DFT results

With HSE06, we obtain for the Ir₃Mg₂Sb(101̄0) surface (space group P3̄m1, No. 164) (7.7 Å film) a work function Φ of 4.21 eV.
Calculations on the Zn₂AgSc₄Mg(112̄0) surface (space group R3̄m, No. 166) (4.8 Å film) with HSE06 yield a work function Φ of 3.76 eV.
With rev-vdW-DF2, we obtain for the (100) surface of HfVGe (space group P4/nmm) (7.3 Å film) a work function Φ of 4.28 eV.
Calculations on the Ni₃PtSi₄(0 1 0) surface (space group P2₁/m, No. 11) (8.5 Å film) with LDA yield a work function Φ of 4.84 eV.
With PBEsol, we obtain for the Al₃ZnSc₃Ge₂(101̄0) surface (space group P6̄2m, No. 189) (11.7 Å film) a work function Φ of 3.45 eV.
With HSEsol+SOC, we obtain for a (100) thin film of CuIr₂Nb (about 8 Å thick ({110} on the underlying tetragonal axes), with Pd for the outermost Cu) a work function Φ of 4.85 eV.
Calculations on the (100) surface of Ru2CoAl3 (space group P4/nmm) (8.3 Å film) with r2SCAN yield a work function Φ of 4.75 eV.
With rVV10, we obtain for a 2D sheet of Ti₂Hf₂Se₅Te₃ (space group Pm, No. 6) (1 layer) a work function Φ of 5.10 eV.